formula, space group, system, method, result
LiBiTeSe, "R3m, No. 160", -, HSE06 with spin-orbit coupling, minimum direct gap minus fundamental gap from HSE06 with spin-orbit coupling 0.02 eV; HSE06 energy gap without minus with spin-orbit interaction 0.98 eV
AcRu₂Ge₂, "Fddd, No. 70", -, DFT-r2SCAN, E_f -0.7 eV per atom
Zn₃IO₆, "R3, No. 146", -, DFT-r2SCAN, incompressibility 115 GPa
LaPtIn₂, "Cmcm, No. 63", -, DFT-r2SCAN, calculated band gap 0.0 eV
TaMoN2, P63/mmc, -, DFT-r2SCAN, net spin moment 0.0 Bohr magnetons per atom
CsNi₄As₂, "P6₃/mmc, No. 194", -, DFT-r2SCAN, E_f -0.3 eV per atom
barium zinc oxysulfide, "Cmcm, No. 63", (130) face, DFT-r2SCAN, surface energy per unit area 0.6 J m⁻²
Mg₄MnO₅, "I4/m, No. 87", -, DFT-HSE06, calculated smallest direct gap 4.35 eV
NbGaSi, "Fdd2, No. 43", (010) face, DFT-r2SCAN, "r2SCAN E_ads(H₂, molecular) -0.46 eV"
Nd₂Ni₁₂As₇, "P6̄, No. 174", (101̄0) face, RPBE, DFT-RPBE adsorption energy E_ads of O -1.09 eV; DFT-RPBE adsorption energy E_ads of C 2.83 eV; difference in energy of adsorption (C minus O) at the GGA-RPBE level 3.91 eV
Ca2Nd2Mn2O9, P321, -, DFT-HSE06, V/N 13 Å³/atom
bromapatite (Ca₅(PO₄)₃Br), -, -, DFT-HSE06, E_f -3.0 eV per atom
Ti₃VO₆, "R3̄, No. 148", -, DFT-r2SCAN, maximum atomic magnetic moment μ_max 1.79 μ_B; μ_0M_s 0.11 T; abs(P(EF)) 100 %; FM stabilisation energy against the most favourable competing order 26.9 meV per magnetic atom
BaHgSe₂, "Pnma, No. 62", -, DFT-r2SCAN, shear modulus G 14 GPa; E-modulus 37 GPa
Y₃NbO₇, "C222₁, No. 20", (011) face, DFT-r2SCAN, valence band maximum below the vacuum level 6.4 eV
NaLi₁₀Ca₄NbSi₄S₂₀, "I222, No. 23", -, r²SCAN+rVV10, net spin moment 0.0 Bohr magnetons per atom